Simulation summary

## Si-I, interstitial Mn, charge 0, spin 3/2, about C3v symmetry, nucleus: Si with 4 Si at 2.35 to 2.36 Å, 4.5 Å from the atom with the most spin, mean of 6 alike
DD-PBE0 on HSE06 geometries results
remark: the isotropic part lacks core polarization
Fermi-contact hyperfine coupling a for silicon-29: 3.07 MHz
²⁹Si dipolar hyperfine coupling T (A∥ = a_iso + 2T): -0.26 MHz

## alpha-quartz SiO2, complex of a F-on-O substitution and interstitial H, charge +1, spin 1/2, about C1 symmetry, nucleus: Si with 3 O at 1.57 to 1.59 Å and 1 F at 1.79 Å, 1.98 Å from the atom with the most spin
DFT-HSE06 results
remark: this charge is never the stable one; the isotropic part lacks core polarization
Fermi-contact hyperfine coupling a for silicon-29: 22.8 MHz
²⁹Si dipolar hyperfine coupling T (A∥ = a_iso + 2T): -3.01 MHz

## zincblende Si0.5Ge0.5, complex of a C-on-Si substitution and the Si vacancy, an ordered alloy, charge -1, spin 1/2, about Cs symmetry, nucleus: Si with 4 Ge at 2.39 to 2.45 Å, 2.42 Å from the atom with the most spin, mean of 2 alike
DFT-HSE06 results
remark: the ground state is unsure; may be spin-contaminated; the isotropic part lacks core polarization
Fermi-contact hyperfine coupling a for silicon-29: -23.4 MHz
²⁹Si dipolar hyperfine coupling T (A∥ = a_iso + 2T): -4.75 MHz

## 4H-SiC [P63mc, hexagonal], C vacancy, 4H polytype, charge +1, spin 1/2, on the quasi-cubic site of C, about Cs symmetry, nucleus: Si with 4 C at 1.88 to 1.90 Å, 3.03 Å from the atom with the most spin, mean of 2 alike
DD-PBE0 on HSE06 geometries results
remark: the isotropic part lacks core polarization
Fermi-contact hyperfine coupling a for silicon-29: -14.7 MHz
²⁹Si dipolar hyperfine coupling T (A∥ = a_iso + 2T): -1.69 MHz

## β-Si3N4, interstitial Ti, charge +2, spin 1, about S6 symmetry, nucleus: Si with 4 N at 1.72 to 1.75 Å, 4.54 Å from the atom with the most spin, mean of 6 alike
r²SCAN on HSE06 geometries results
remark: the isotropic part lacks core polarization
Fermi-contact hyperfine coupling a for silicon-29: -0.46 MHz
²⁹Si dipolar hyperfine coupling T (A∥ = a_iso + 2T): -0.13 MHz

## sinoite (Si2N2O), complex of an Al-on-Si substitution and interstitial H, charge -1, spin 1/2, about C1 symmetry, nucleus: Si with 1 O at 1.62 Å and 3 N at 1.71 to 1.73 Å, 2.89 Å from the atom with the most spin
PBEsol on HSE06 geometries results
remark: this charge is never the stable one; the isotropic part lacks core polarization
Fermi-contact hyperfine coupling a for silicon-29: -0.73 MHz
²⁹Si dipolar hyperfine coupling T (A∥ = a_iso + 2T): -0.54 MHz